Simulation summary

With DFT-HSE06, we obtain for substitutional silicon on the carbon site (SiC) in CrTiC<sub>2</sub> (space group P6<sub>3</sub>/mmc, #194) (1 out of 16) a DOS within ~0.4 eV of E<sub>F</sub> of 0.201 states/eV per atom.

Calculations on a neutral hydrogen interstitial (H<sub>i</sub>) in AgZr<sub>5</sub> (space group P4/mmm, #123) (24-atom supercell) with optB86b-vdW yield a DOS within ~0.4 eV of E<sub>F</sub> of 1.073 states/eV per atom.

Calculations on Al<sub>8</sub>PbV<sub>15</sub>C<sub>8</sub> (space group P3m1, #156) with DFT-HSE06 yield a DOS within ~0.4 eV of E<sub>F</sub> of 0.394 states/eV per atom.

Calculations on IrMo<sub>3</sub> (space group Pm-3n, #223) with DFT-PBEsol yield a DOS within ~0.4 eV of E<sub>F</sub> of 1.063 states/eV per atom.

Calculations on substitutional cadmium on the titanium site (CdTi) in cubic Al<sub>3</sub>Ti (1 out of 8) with DFT (LDA) yield a DOS within ~0.4 eV of E<sub>F</sub> of 0.526 states/eV per atom.

With optB88-vdW, we obtain for Ga<sub>2</sub>Ti<sub>6</sub>As (space group P-62m, #189) a DOS within ~0.4 eV of E<sub>F</sub> of 0.925 states/eV per atom.

With r2SCAN+rVV10, we obtain for Ni substituting for Co (site 2 of 2) in Co6HfZr2Si6 (space group I4/mmm) (16.7% Ni) a DOS within ~0.4 eV of E<sub>F</sub> of 0.458 states/eV per atom, a spin polarization P close to the Fermi level of 0.27 %, a net spin magnetic moment per cell of 1.376 μB and a largest atomic spin magnetic moment of 0.960 μB.

With DFT-r2SCAN, we obtain for Mo substituting for Ge in Hf5Ge3 (space group P63/mcm) (1 in 12) a DOS within ~0.4 eV of E<sub>F</sub> of 0.533 states/eV per atom.

Calculations on alpha-Ta2C (space group P-3m1) with DFT-PBEsol yield a DOS within ~0.4 eV of E<sub>F</sub> of 0.271 states/eV per atom.

Calculations on substitutional iron on the chromium site (FeCr) in SnRu<sub>2</sub>Cr (space group R-3m, #166) (1 out of 8) with DFT-PBEsol (remark: doubtful: the average over energy may be far from the value at the Fermi level itself, and can even change the other way) yield a DOS within ~0.4 eV of E<sub>F</sub> of 0.588 states/eV per atom.

With DFT (LDA), we obtain for Ag<sub>5</sub>MgCa (space group I-4m2, #119) a DOS within ~0.4 eV of E<sub>F</sub> of 0.366 states/eV per atom.

Calculations on Si<sub>6</sub>C<sub>5</sub>Ge (space group P-4m2, #115) with rSCAN (remark: doubtful: the cell's symmetry or starting geometry may have kept it from a lower structure) yield a DOS within ~0.4 eV of E<sub>F</sub> of 0.111 states/eV per atom.

With DFT-PBEsol, we obtain for substitutional gallium on the nickel site (GaNi) in NiCo<sub>2</sub>Fe (space group R3m, #160) (25% Ga substitution) a DOS within ~0.4 eV of E<sub>F</sub> of 1.098 states/eV per atom, a spin polarization P close to the Fermi level of -38.79 %, a net spin magnetic moment per cell of 23.02 μB and a largest atomic spin magnetic moment of 2.245 μB.

Calculations on TaPt<sub>3</sub>TeSe<sub>7</sub> (space group Pm, #6) with r2SCAN+D3(BJ) yield a DOS within ~0.4 eV of E<sub>F</sub> of 0.354 states/eV per atom.

Calculations on a neutral La-on-Zn antisite in LaZnGa3 (space group I4mm) (25-atom cell) with DFT-HSE06 yield a DOS within ~0.4 eV of E<sub>F</sub> of 0.259 states/eV per atom.

With DFT-HSE06, we obtain for substitutional gold on the zinc site (AuZn) (10-fold site) in Zn<sub>10</sub>Cu<sub>2</sub>Zr (space group P-1, #2) (1 out of 20) a DOS within ~0.4 eV of E<sub>F</sub> of 0.262 states/eV per atom.

Calculations on substitutional vanadium on the zirconium site (4-fold site) in AlNi<sub>4</sub>Zr<sub>5</sub> (space group P4/m, #83) (1 out of 15) with DFT-r2SCAN yield a DOS within ~0.4 eV of E<sub>F</sub> of 0.722 states/eV per atom, a spin polarization P close to the Fermi level of 2.19 %, a net spin magnetic moment per cell of 2.962 μB and a largest atomic spin magnetic moment of 2.656 μB.

With DFT-HSE06, we obtain for Ru<sub>2</sub>Sc<sub>3</sub>Mg (space group P4/mmm, #123) a DOS within ~0.4 eV of E<sub>F</sub> of 0.450 states/eV per atom.

With DFT-HSE06, we obtain for substitutional lead on the gallium site (PbGa) in L12 GaFe<sub>3</sub> (1 out of 8) a DOS within ~0.4 eV of E<sub>F</sub> of 0.458 states/eV per atom, a spin polarization P close to the Fermi level of -38.29 %, a net spin magnetic moment per cell of 68.38 μB and a largest atomic spin magnetic moment of 3.073 μB.

Calculations on Cu<sub>4</sub>IrHf (space group F-43m, #216) with r2SCAN+SOC yield a DOS within ~0.4 eV of E<sub>F</sub> of 0.593 states/eV per atom.

With MS0, we obtain for substitutional lead on the gallium site (PbGa) in GaNi<sub>4</sub>Zr (space group F-43m, #216) (1 out of 4) a DOS within ~0.4 eV of E<sub>F</sub> of 0.729 states/eV per atom.

Calculations on La2Ir4CuSi3 (space group P-4m2) with DFT-PBEsol yield a DOS within ~0.4 eV of E<sub>F</sub> of 0.511 states/eV per atom.

With DFT-HSE06, we obtain for Bi<sub>3</sub>Zn<sub>2</sub>Ca<sub>2</sub> (space group P-1, #2) (remark: doubtful: the average over energy may be far from the value at the Fermi level itself, and can even change the other way) a DOS within ~0.4 eV of E<sub>F</sub> of 0.068 states/eV per atom.

With DFT-r2SCAN, we obtain for substitutional aluminum on the indium site (AlIn) in In<sub>2</sub>Mg<sub>5</sub>Sr (space group Immm, #71) (1 out of 6) a DOS within ~0.4 eV of E<sub>F</sub> of 0.356 states/eV per atom.

With DFT-PBEsol, we obtain for a neutral Pd vacancy (next to 2 Ag, 8 Pd and 2 Pt) in PtPd6Ag (space group P4/mmm) (32-atom cell) a DOS within ~0.4 eV of E<sub>F</sub> of 1.476 states/eV per atom.

With DFT-HSE06, we obtain for a neutral germanium antisite on the nickel site (GeNi) in RuNiBaGe<sub>2</sub> (space group I-4m2, #119) (25-atom supercell) a DOS within ~0.4 eV of E<sub>F</sub> of 0.380 states/eV per atom.

With DFT-PBEsol, we obtain for a neutral lanthanum antisite on the calcium site (LaCa) in LaCaN<sub>4</sub> (space group C2, #5) (24-atom supercell) a DOS within ~0.4 eV of E<sub>F</sub> of 0.449 states/eV per atom.

With r2SCAN+D3(BJ), we obtain for SnZr<sub>4</sub>Se<sub>5</sub>Te<sub>5</sub> (space group P3m1, #156) a DOS within ~0.4 eV of E<sub>F</sub> of 0.202 states/eV per atom.

Calculations on substitutional scandium on the tantalum site (ScTa) in CuCo<sub>2</sub>Ta (space group Fm-3m, #225) (1 out of 8) with DFT-r2SCAN (remark: doubtful: the average over energy may be far from the value at the Fermi level itself, and can even change the other way) yield a DOS within ~0.4 eV of E<sub>F</sub> of 0.580 states/eV per atom.

With DFT-PBEsol, we obtain for Sc5Sb4Se (space group I4/m) a DOS within ~0.4 eV of E<sub>F</sub> of 0.306 states/eV per atom.

Calculations on a neutral cobalt vacancy defect (VCo) (next to 6 Ga and 3 Hf) in Ga<sub>4</sub>Co<sub>2</sub>Hf<sub>3</sub> (space group P3, #143) (27-atom supercell) with DFT-PBEsol yield a DOS within ~0.4 eV of E<sub>F</sub> of 0.486 states/eV per atom.

With HISS, we obtain for Zr substituting for La (next to 7 Ga) in La4RhGa3 (space group Pmm2) (1 in 16) a DOS within ~0.4 eV of E<sub>F</sub> of 0.670 states/eV per atom.